| Compound | Space group | Theory | Remark | Formation energy from the elements [eV per atom] |
|---|---|---|---|---|
| monoclinic Bi1 Cl1 Sb1 | Cm, monoclinic | PBE+D3(BJ) | - | -0.4 |
| HfZrN2 | P4/nmm | MACE-MPA-0 (machine-learned potential) | - | -1.8 |
| trigonal Ag1 Ga2 Ge2 Mg1 | P3m1, trigonal | PET-OMat-S (machine-learned potential) | - | 0.0 |
| monoclinic Ca1 O2 Zn1 | C2/m, monoclinic | DFT (PBEsol) | - | -2.2 |
| cubic Pd1 Sn1 | Pm3̄m, cubic | DFT (PBE) | doubtful: it includes the strain energy of another functional's geometry | -0.3 |
| hexagonal Au1 Cu1 Sn2 | P6̄m2, hexagonal | RPBE | doubtful: it includes the strain energy of another functional's geometry | 0.0 |
| tetragonal O6 Sn1 Sr2 Zr1 | P4/mmm, tetragonal | r2SCAN meta-GGA | doubtful: it includes the strain energy of another functional's geometry | -3.0 |
| monoclinic Ga1 In1 Sb3 Y1 | C2/m, monoclinic | PET-OMat-S (machine-learned potential) | - | -0.2 |
| trigonal Al2 N1 P1 | P3m1, trigonal | DFT-LDA | - | -0.9 |
| trigonal Bi2 Mn1 Ni1 | P3̄m1, trigonal | SevenNet-l3i5 (machine-learned potential) | - | 0.1 |
| tetragonal Al2 Co1 Ru1 | P4/mmm, tetragonal | SevenNet-0 (machine-learned potential) | - | -0.7 |
| Ba8Sb4OH2 | I4/mmm | DFT (PBEsol) | - | -1.2 |
| trigonal Mn2 Se1 Te1 | P3m1, trigonal | DFT (PBEsol) | doubtful | 0.0 |
| Mg3S2Se | P31m | DFT-LDA | doubtful: it includes the strain energy of another functional's geometry | -1.3 |
| AlTaSe4 | P-6m2 | r²SCAN+D3(BJ) | - | -0.7 |
| orthorhombic Cu1 In1 S1 Te1 | I2₁2₁2₁, orthorhombic | PET-OMat-S (machine-learned potential) | - | -0.3 |